| Formula | Symmetry | Theory | Remark | Result |
|---|---|---|---|---|
| MnGeOSe | P21/c | HSE06 hybrid DFT | - | computed least direct gap 2.09 eV |
| Ra₂CrF₆ | No. 64 | HSE06 hybrid DFT | - | computed least direct gap 3.85 eV; computed band gap with spin-orbit coupling 3.74 eV |
| Sr2Br3Cl | C2/m | r2SCAN+rVV10 | - | computed least direct gap 5.09 eV |
| MgInNpCl₆ | No. 163 | HSE06 hybrid DFT | - | computed least direct gap 3.85 eV |
| AgAl₂O(BO₃)₂ | No. 5 | HSE06 hybrid DFT | - | computed least direct gap 1.84 eV |
| PaHTeS | No. 160 | HSE06 hybrid DFT | - | computed least direct gap 2.05 eV; computed band gap with spin-orbit coupling 1.33 eV; computed least direct gap with spin-orbit coupling 1.68 eV |
| Cs2BaCeSe4 | P2/m | HSE06 hybrid DFT | - | computed least direct gap 1.72 eV; computed band gap with spin-orbit coupling 1.46 eV; computed least direct gap with spin-orbit coupling 1.63 eV |
| Aurivillius-phase BaBi₂Ta₂O₉ | No. 139 | r2SCAN meta-GGA | - | computed least direct gap 2.96 eV; computed band gap with spin-orbit coupling 2.16 eV |
| Rb₃Np₃ZrS₈ | No. 166 | r2SCAN+rVV10 | - | computed least direct gap 0.21 eV; computed band gap with spin-orbit coupling 0.00 eV |
| KTl₂TmCl₆ | No. 148 | HSE06 hybrid DFT | 4f levels left out | computed least direct gap 5.09 eV |
| Cu2MgF8 | P21/c | HSE06 hybrid DFT | - | computed least direct gap 3.47 eV; computed band gap with spin-orbit coupling 3.40 eV |
| RbY₂Cu₃S₅ | No. 63 | HSE06 hybrid DFT | - | computed least direct gap 2.49 eV; computed band gap with spin-orbit coupling 2.46 eV |
| CuPtPS₂ | No. 36 | HSE06 hybrid DFT | - | computed least direct gap 1.26 eV; computed band gap with spin-orbit coupling 0.71 eV; computed least direct gap with spin-orbit coupling 1.30 eV |
| Ra₂SrIrO₆ | No. 225 | HSE06 hybrid DFT | - | computed least direct gap 1.90 eV |
| MgMn5O8 | I-4m2 | HSE06 hybrid DFT | - | computed least direct gap 2.80 eV |
| Rb₂TlSbO₄ | No. 82 | r2SCAN meta-GGA | - | computed least direct gap 3.18 eV; computed band gap with spin-orbit coupling 2.89 eV |